{"formula": "gaseous TaMeCl3", "case": "name: trichloro(methyl)tantalum", "xc": "ωB97M-V//ωB97X-D3(BJ)", "contribution of tantalum 5d atomic orbitals to the molecular orbital that loses an electron on vertical ionization [%]": 72, "contribution of chlorine 3p atomic orbitals to the molecular orbital that loses an electron on vertical ionization [%]": 17, "vacated-MO fraction outside the free atoms' occupied AO shells (vertical ionization) [%]": 5, "root-mean-square orbital radius r_rms of the electron removed by vertical ionization [Å]": 1.6}
{"formula": "gaseous TaHCl", "case": "name: chlorohydridotantalum", "xc": "ωB97M-V//ωB97X-D3(BJ)", "remark": "a ground state's spin is unsure", "contribution of tantalum 5d atomic orbitals to the molecular orbital that loses an electron on vertical ionization [%]": 88, "vacated-MO fraction outside the free atoms' occupied AO shells (vertical ionization) [%]": 5, "root-mean-square orbital radius r_rms of the electron removed by vertical ionization [Å]": 1.4}
{"formula": "gaseous TaF3(OH)", "case": "name: trifluoro(hydroxo)tantalum", "xc": "ωB97M-V//ωB97X-D3(BJ)", "contribution of tantalum 5d atomic orbitals to the molecular orbital that loses an electron on vertical ionization [%]": 61, "contribution of tantalum 6s atomic orbitals to the molecular orbital that loses an electron on vertical ionization [%]": 22, "contribution of fluorine 2p atomic orbitals to the molecular orbital that loses an electron on vertical ionization [%]": 9, "vacated-MO fraction outside the free atoms' occupied AO shells (vertical ionization) [%]": 5, "root-mean-square orbital radius r_rms of the electron removed by vertical ionization [Å]": 1.4}
{"formula": "gaseous TaI3", "case": "name: tantalum triiodide", "xc": "ωB97M-V//ωB97X-D3(BJ)", "remark": "a ground state's spin is unsure", "contribution of tantalum 5d atomic orbitals to the molecular orbital that loses an electron on vertical ionization [%]": 73, "contribution of iodine 5p atomic orbitals to the molecular orbital that loses an electron on vertical ionization [%]": 24, "root-mean-square orbital radius r_rms of the electron removed by vertical ionization [Å]": 1.8}
{"formula": "gaseous TaCl2Br2", "case": "name: dibromodichlorotantalum", "xc": "ωB97M-V//ωB97X-D3(BJ)", "contribution of tantalum 5d atomic orbitals to the molecular orbital that loses an electron on vertical ionization [%]": 65, "contribution of bromine 4p atomic orbitals to the molecular orbital that loses an electron on vertical ionization [%]": 15, "contribution of chlorine 3p atomic orbitals to the molecular orbital that loses an electron on vertical ionization [%]": 13, "vacated-MO fraction outside the free atoms' occupied AO shells (vertical ionization) [%]": 6, "root-mean-square orbital radius r_rms of the electron removed by vertical ionization [Å]": 1.7}
{"formula": "gaseous TaClBr2", "case": "name: dibromochlorotantalum", "xc": "ωB97M-V//ωB97X-D3(BJ)", "remark": "a ground state's spin is unsure", "contribution of tantalum 5d atomic orbitals to the molecular orbital that loses an electron on vertical ionization [%]": 75, "contribution of bromine 4p atomic orbitals to the molecular orbital that loses an electron on vertical ionization [%]": 21, "vacated-MO fraction outside the free atoms' occupied AO shells (vertical ionization) [%]": 4, "root-mean-square orbital radius r_rms of the electron removed by vertical ionization [Å]": 1.6}
{"formula": "gaseous TaCl3Br", "case": "name: bromotrichlorotantalum", "xc": "ωB97M-V//ωB97X-D3(BJ)", "contribution of tantalum 5d atomic orbitals to the molecular orbital that loses an electron on vertical ionization [%]": 65, "contribution of chlorine 3p atomic orbitals to the molecular orbital that loses an electron on vertical ionization [%]": 19, "contribution of bromine 4p atomic orbitals to the molecular orbital that loses an electron on vertical ionization [%]": 8, "vacated-MO fraction outside the free atoms' occupied AO shells (vertical ionization) [%]": 6, "root-mean-square orbital radius r_rms of the electron removed by vertical ionization [Å]": 1.7}
{"formula": "gaseous TaCl3(OEt)", "case": "name: trichloro(ethoxo)tantalum", "xc": "ωB97M-V//ωB97X-D3(BJ)", "contribution of tantalum 5d atomic orbitals to the molecular orbital that loses an electron on vertical ionization [%]": 66, "contribution of chlorine 3p atomic orbitals to the molecular orbital that loses an electron on vertical ionization [%]": 18, "contribution of tantalum 6s atomic orbitals to the molecular orbital that loses an electron on vertical ionization [%]": 7, "vacated-MO fraction outside the free atoms' occupied AO shells (vertical ionization) [%]": 6, "root-mean-square orbital radius r_rms of the electron removed by vertical ionization [Å]": 1.6}
{"formula": "gaseous TaMe4", "case": "name: tetramethyltantalum", "xc": "ωB97M-V//ωB97X-D3(BJ)", "remark": "a structure keeps a stray imaginary mode", "contribution of tantalum 5d atomic orbitals to the molecular orbital that loses an electron on vertical ionization [%]": 85, "contribution of hydrogen 1s atomic orbitals to the molecular orbital that loses an electron on vertical ionization [%]": 10, "root-mean-square orbital radius r_rms of the electron removed by vertical ionization [Å]": 1.5}
{"formula": "gaseous TaMeCl", "case": "name: chloro(methyl)tantalum", "xc": "ωB97M-V//ωB97X-D3(BJ)", "remark": "a ground state's spin is unsure", "contribution of tantalum 5d atomic orbitals to the molecular orbital that loses an electron on vertical ionization [%]": 88, "contribution of tantalum 6s atomic orbitals to the molecular orbital that loses an electron on vertical ionization [%]": 4, "vacated-MO fraction outside the free atoms' occupied AO shells (vertical ionization) [%]": 5, "root-mean-square orbital radius r_rms of the electron removed by vertical ionization [Å]": 1.4}
{"formula": "gaseous TaFCl", "case": "name: chlorofluorotantalum", "xc": "ωB97M-V//ωB97X-D3(BJ)", "remark": "a ground state's spin is unsure", "contribution of tantalum 5d atomic orbitals to the molecular orbital that loses an electron on vertical ionization [%]": 96, "root-mean-square orbital radius r_rms of the electron removed by vertical ionization [Å]": 1.3}